Calculated properties

| Formula | Symmetry | Method | Formation energy [eV/atom] |
|---|---|---|---|
| ScInGaAlO6 | R3 | r2SCAN meta-GGA | -2.70 |
| tetragonal AuCu2In2 | No. 107 | PET-OMat-S (machine-learned potential) | 0.01 |